Simulation summary

compound & space group & case & method & result \\
\hline
NpKCsF6 & P-31c & 237Np Mössbauer spectroscopy & DFT-r2SCAN & chemical isomer shift of neptunium with respect to NpAl2 -6 mm/s \\
Ta3Se4S2 & P3m1 & - & DFT-HSE06 & highest Ta on-site moment magnitude within atom-centered spheres 0.47 μB \\
NbSc2MgN4 & P2/m & - & DFT-r2SCAN & stiffness matrix element C44 163 GPa; stiffness matrix element C55 159 GPa; stiffness matrix element C66 187 GPa; stiffness matrix element C15 1.5 GPa; stiffness matrix element C25 0.5 GPa; stiffness matrix element C35 -7.5 GPa \\
Cu4P3Se4 & P-1 & - & GW (G0W0@r²SCAN) & spectral weight of the quasiparticle peak at the VBM 0.73; quasiparticle residue at the bottom of the conduction band 0.76 \\
Y2Rh3Sb & P63/mmc & - & DFT-r2SCAN & avg. Im ε_inter for λ from 800 to 2500 nm 35 \\
HfZr2AgN & P4/mmm & - & DFT-r2SCAN & V/N 18 A^3/atom \\
In3AgY2 & P3m1 & - & DFT-r2SCAN & avg. Bader vol. (Y) 17.9 Å3; avg. Bader vol. (Ag) 26.0 Å3; avg. Bader vol. (In) 29.1 Å3 \\
AlCa12Sr3 & P4/mmm & - & DFT-r2SCAN & 400–700 nm absorption cross section per volume of a sphere in water in the small-particle limit 65 μm²/μm³; 700–1350 nm absorption cross section per volume of a sphere in water in the small-particle limit 6.4 μm²/μm³ \\
Ca2CoZnN & P4/mmm & - & DFT-r2SCAN & PDOS(EF) of calcium 3d orbitals per eV per atom of Ca 0.43; PDOS(EF) of cobalt 3d orbitals per eV per atom of Co 0.66; PDOS(EF) of zinc 3d orbitals per eV per atom of Zn 0.005; PDOS(EF) of nitrogen 2p orbitals per eV per atom of N 0.15 \\
CrTb2N4 & P2_1/m & - & DFT-r2SCAN & average electron effective mass 1.60 m_e \\
Ba10Ge7O3 & P-6m2 & - & DFT-r2SCAN & Drude plasma energy ħΩ_p 0.90 eV; root-mean-square Fermi velocity 1.52 ×10⁵ m/s; ρλ 106 ×10⁻¹⁶ Ω m²; minimum plasma frequency 0.69 eV; largest principal value of ωp 1.22 eV; resistivity scaling figure of merit ρλ for the best axis 68.5 ×10⁻¹⁶ Ω m² \\
MgPbF4 & Cmc2_1 & - & r²SCAN shifted to the HSE06 gap & static refractive index n(0) 1.66; high-frequency dielectric constant ε∞ 2.75; real part of the complex refractive index at 589 nm 1.68; birefringence in the long-wavelength limit 0.027; Δn(589 nm) 0.028; Vd 46 \\
Np2ClF6 & Immm & - & r²SCAN+U & reflectivity (450 nm) 8 %; reflectivity (550 nm) 8 %; reflectivity (633 nm) 7 %; reflectivity (650 nm) 7 % \\
V3Zr2NaO12 & R-3c & - & DFT-r2SCAN & E above hull 0.0 meV/atom; E_coh 6.30 eV per atom; ρ 3.14 g/cc \\
CaLa2Ni4Ga2 & C2/m & - & DFT-r2SCAN & bulk modulus B 81 GPa \\
ordered NaTa0.5Nb0.5N2 & P2/m & - & DFT-HSE06 & computed minimum direct band gap 1.99 eV; computed band gap with SOC 1.94 eV; computed SOC-corrected minimum direct gap 1.94 eV \\
K4Sc3US8 & R-3m & - & DFT-r2SCAN & formation energy from the elements -2.0 eV per atom \\
FeLaC2 & Cc & - & DFT-r2SCAN & logarithmic volume derivative of the magnetic moment 1.40; bulk modulus 136 GPa \\
MnLaBaO4 & Pnma & - & r²SCAN+U & hole effective mass along c 3.7 m_e; hole effective mass along the b axis 13 m_e \\
C16H38I2N4O2 & P-1 & - & r²SCAN+rVV10 & effective hole mass mh parallel to [10−1] 1.6 m_e \\
AlZn2Sc2 & Immm & - & DFT-r2SCAN & avg. Bader vol. (Sc) 13.0 Å3; avg. Bader vol. (Zn) 24.7 Å3; avg. Bader vol. (Al) 17.3 Å3 \\
W2MoTe2Se2S2 & P3m1 & - & r²SCAN+rVV10 & computed band gap with SOC 0.00 eV \\
GaIn2I8 & C2/m & - & r²SCAN+rVV10 & net magnetic moment μ 0.0 μB per atom \\
NiZr2Sc & Cmcm & - & DFT-r2SCAN & Im ε_inter at ħω = 0.5 eV 72; Im ε_inter at ħω = 0.75 eV 61; Im ε_inter at ħω = 1 eV 38; Im ε_inter at ħω = 1.25 eV 37; Im ε_inter at ħω = 1.5 eV 35; Im ε_inter at ħω = 2 eV 24 \\